Calculated properties

PBE0-D3(BJ)//ωB97X-D3(BJ) run on gas-phase dissociative electron attachment e⁻ + CoCp(vtms) → CoCp⁻ + SiMe3(vinyl), vtms: vinyltrimethylsilane (remark: not checked against measurements; a structure keeps a stray imaginary mode) finished: thermochemical threshold energy at 0 K = 1.23 eV
CCSD(T)//ωB97X-D3(BJ) run on Cl⁻ formation from gaseous ZrCl4(OH2) by electron-induced ion-pair dissociation, leaving ZrCl3(OH2)⁺ (remark: not checked against measurements) finished: thermochemical threshold energy at 0 K = 7.65 eV
r²SCAN-D4//ωB97X-D3(BJ) run on the gas-phase dissociative electron attachment e⁻ + GeCl3(hfac) → GeCl3 + hfac⁻, hfac: hexafluoroacetylacetonato (remark: not checked against measurements) finished: thermochemical threshold energy at 0 K = -1.30 eV
ωB97M-V//ωB97X-D3(BJ) run on the gas-phase dissociative ionization e⁻ + BH2(SMe) → BH2 + SMe⁺ (rearranged) + 2 e⁻ (remark: not checked against measurements) finished: thermochemical threshold energy at 0 K = 12.67 eV
CCSD(T)//ωB97X-D3(BJ) run on gas-phase dissociative electron attachment e⁻ + Si(OMe)2(OEt) → Si(OMe)(OEt)⁻ + OCH3 (remark: not checked against measurements) finished: thermochemical threshold energy at 0 K = 3.07 eV
CCSD(T)//ωB97X-D3(BJ) run on the gas-phase dissociative ionization e⁻ + Si(NMe2)2(OH) → Si(NMe2)(OH) + NMe2⁺ (rearranged) + 2 e⁻ (remark: not checked against measurements) finished: thermochemical threshold energy at 0 K = 7.61 eV
ωB97M-V//ωB97X-D3(BJ) run on gas-phase ion-pair formation e⁻ + WHEt5 → WHEt4⁺ (rearranged) + C2H5⁻ + e⁻ (remark: not checked against measurements; a ground state's spin is unsure) finished: thermochemical threshold energy at 0 K = 8.00 eV
ωB97M-V//ωB97X-D3(BJ) run on the gas-phase dissociative electron attachment e⁻ + Nb(SiMe3)Cl4 → Nb(SiMe3)Cl3 + Cl⁻ (remark: not checked against measurements) finished: thermochemical threshold energy at 0 K = -0.30 eV
ωB97M-V//ωB97X-D3(BJ) run on gas-phase dissociative ionization e⁻ + CrO2Et2 → Cr(O)Et2 + O⁺ + 2 e⁻ (remark: not checked against measurements; unsure, as CCSD(T) disagrees; the double hybrid and the other functionals disagree) finished: thermochemical threshold energy at 0 K = 18.64 eV
B2GP-PLYP-D3(BJ)//ωB97X-D3(BJ) run on the gas-phase dissociative ionization e⁻ + LaCl3(py) → LaCl3⁺ + pyridine + 2 e⁻, py: pyridine (remark: not checked against measurements) finished: thermochemical threshold energy at 0 K = 11.63 eV
CCSD(T)//ωB97X-D3(BJ) run on the gas-phase dissociative ionization e⁻ + BMe2(NHtBu) → BMe2⁺ + NHtBu + 2 e⁻ (remark: not checked against measurements) finished: thermochemical threshold energy at 0 K = 11.61 eV
ωB97M-V//ωB97X-D3(BJ) run on gas-phase dissociative electron attachment e⁻ + TiCl3(dmp) → TiCl2(dmp)⁻ + Cl, dmp: 3-dimethylaminopropyl (remark: not checked against measurements) finished: thermochemical threshold energy at 0 K = 2.57 eV
PBE0-D3(BJ)//ωB97X-D3(BJ) run on the gas-phase dissociative ionization e⁻ + CrCpF → CrF + Cp⁺ + 2 e⁻ (remark: not checked against measurements) finished: thermochemical threshold energy at 0 K = 11.33 eV
CCSD(T)//ωB97X-D3(BJ) run on gas-phase dissociative electron attachment e⁻ + BMe2(acac) → BMe(acac)⁻ + CH3, acac: acetylacetonato (remark: not checked against measurements) finished: thermochemical threshold energy at 0 K = 2.22 eV
B2GP-PLYP-D3(BJ)//ωB97X-D3(BJ) run on the gas-phase dissociative electron attachment e⁻ + Cu(nacnac)(CNMe) → Cu(nacnac) + CNMe⁻ (as loosely held pieces), CNMe: methyl isocyanide, nacnac: N,N'-dimethyl-2,4-pentanediiminato (remark: not checked against measurements) finished: thermochemical threshold energy at 0 K = 1.79 eV
ωB97M-V//ωB97X-D3(BJ) run on gas-phase dissociative electron attachment e⁻ + GaMe3(py) → GaMe3⁻ + pyridine, py: pyridine (remark: not checked against measurements) finished: thermochemical threshold energy at 0 K = 0.96 eV